First-principles data

## Ga2AsP (001) contacted by Y3Ge5
r2SCAN with HSE06 band edges results
remark: this method failed a lab check: a barrier's change between two contacts on one III–V crystal; this method failed a lab check: a barrier's change between two nitrides or other such compounds on Si or Ge
Schottky barrier height for electrons: 0.686 eV
Schottky barrier height for holes: 1.12 eV

## Pm-3m YZn(110) on Fm-3m ScSb(100)
r2SCAN+rVV10 results
work of separation per unit area: 1.59 J m-2
shortest interatomic distance across the interface: 2.76 Å
work function of the film minus that of the substrate: -0.580 eV

## hexagonal MoSe2 (0001)/rhombohedral CrGeTe3 (0001) heterojunction
r2SCAN+rVV10 with HSE06 band edges results
hole barrier from the film into the substrate: -0.323 eV

## monolayer ZnPS3 stacked on monolayer WSe2
r2SCAN+rVV10 results
interfacial binding energy (Eb): 15.6 meV/Å²
separation between the two sheets: 3.55 Å
dipole-induced potential step at the interface: -0.0301 eV

## rhombohedral CuInO2 (01-12)/tetragonal AgAlS2 (110) heterojunction
r2SCAN+rVV10 with HSE06 band edges results
hole barrier from the film into the substrate: 0.350 eV
electron barrier from the substrate into the film: -1.16 eV

## cubic BaSnO3 (110)/cubic Cu2O (110) heterojunction
r2SCAN+rVV10 with HSE06 band edges results
hole barrier from the film into the substrate: -2.03 eV
electron barrier from the substrate into the film: -1.39 eV

## cubic ZnTe (110)/cubic Na2Se (110) heterojunction, lattice match 2
r2SCAN+rVV10 with HSE06 band edges results
hole barrier from the film into the substrate: 0.976 eV
electron barrier from the substrate into the film: 0.0628 eV

## hexagonal MoSe2 (0001) on tetragonal BaAu2O4 (110)
r2SCAN+rVV10 results
work of separation per unit area: 0.245 J m-2
shortest interatomic distance across the interface: 2.46 Å
interfacial dipole shift: -1.51 eV